Simulation summary

r2SCAN meta-GGA gives spinel MnCr2S4 a density of 3.70 g cm⁻³, a signed distance to the hull of all other phases (positive above) of -26 meV/atom and a crystal binding energy relative to isolated atoms of 4.25 eV per atom. r²SCAN+DMFT at 600 K with a fixed double counting, paramagnetic gives Ti8AlC4 (P63/mmc) (double counting: fixed, bands: r2scan, kelvin: 600) a DMFT-calculated electronic gap of the paramagnet of 0.0 eV, a DMFT mass enhancement 1/Z of 1.14 and an instantaneous local moment (DFT+DMFT) of 1.553 μB. PBEsol+DMFT at 600 K with no U on the anions, paramagnetic predicts that hexagonal CoO (double counting: following, bands: pbesol, kelvin: 600) has a DMFT-calculated electronic gap of the paramagnet of 1.17 eV, a maximum persistent local moment μ_loc (one Cartesian component, paramagnetic DMFT) of 2.80 μB and a highest DMFT-calculated instantaneous local moment along the quantization axis of 2.83 μB. r²SCAN+DMFT at 600 K, paramagnetic predicts that Ag3Ni4ScO12 (#204) has a highest DMFT-calculated instantaneous local moment along the quantization axis of 1.33 μB, a maximum persistent local moment μ_loc (one Cartesian component, paramagnetic DMFT) of 0.53 μB and a DMFT-calculated electronic gap of the paramagnet of 0.0 eV. r2SCAN meta-GGA predicts that a Hf2NbAl(331) slab (#225) has a surface energy per unit area of 2.11 J m-2. r²SCAN+rVV10 gives Ag2SiO3 (#19) an elastic shear modulus of 19 GPa and a Young's modulus (Y) of 53 GPa. DD-RSH-CAM predicts that tetragonal KN3 (I4/mcm) has a calculated energy gap of 7.88 eV. the RPA on formation and cohesion (on r²SCAN's orbitals) predicts that Sr5Si2N6 (C2/c) has a cohesive energy in the random-phase approximation of 4.61 eV per atom and a RPA formation energy of -1.13 eV per atom. AFQMC on cohesion (with the RPA's size correction) gives Cd3BeS4 (I-42m) an auxiliary-field QMC cohesive energy E_coh of 3.272 eV per atom and a relative correlation contribution to the cohesive energy of 36 %. r²SCAN+U predicts that Lu2NiRhO6 (#14) has a magnetization M of 0.10 Bohr magnetons per atom. r2SCAN meta-GGA predicts that Li3Cu13 (#38) has a calculated energy gap of 0.00 eV. r²SCAN+U predicts that AgFe(SeO4)2 (#12) has a ΔEf of -0.91 eV per atom. r2SCAN meta-GGA predicts that Pb4Hf3TeO13 (R3m) has a magnetization M of 0.00 Bohr magnetons per atom. r2SCAN meta-GGA gives antiperovskite Mn3RhN a density of 7.73 g cm⁻³, a signed distance to the hull of all other phases (positive above) of -20 meV/atom, a crystal binding energy relative to isolated atoms of 4.50 eV per atom and an electronic density of states at the Fermi level N(EF) of 0.39 per eV per atom. r2SCAN meta-GGA gives Sr3Ta4O12 (#204) a volume per atom of 13.4 Å³ per atom. r2SCAN meta-GGA gives a Sc6Ni2In(100) slab (#71) (ISPIN = 1) a work function of 2.89 eV. r2SCAN meta-GGA predicts that NaPd3H2 (#65) has a K0 of 114 GPa. r²SCAN+DMFT at 600 K with a fixed double counting, paramagnetic gives GdFeSb3 (Pbcm) a DMFT-calculated electronic gap of the paramagnet of 0.0 eV, a highest DMFT-calculated instantaneous local moment along the quantization axis of 1.86 μB and a maximum persistent local moment μ_loc (one Cartesian component, paramagnetic DMFT) of 0.68 μB. r2SCAN meta-GGA gives K4Mg3H10 (I4/mmm) a K0 of 30 GPa. r2SCAN meta-GGA gives ScNb2O6 (#136) an elastic shear modulus of 91 GPa and a Young's modulus (Y) of 238 GPa. the RPA on formation and cohesion (on r²SCAN's orbitals) predicts that full-Heusler Co2TiSi has a cohesive energy in the random-phase approximation of 4.92 eV per atom. r2SCAN meta-GGA predicts that Na5AgO4 (#12) has a volume per atom of 14.6 Å³ per atom. r2SCAN meta-GGA gives a ThCo2H6(11-22) slab (#191) a work function of 3.65 eV. r2SCAN meta-GGA gives filled skutterudite SrFe4Sb12 a r²SCAN-calculated μ_0M_s of 0.00 T.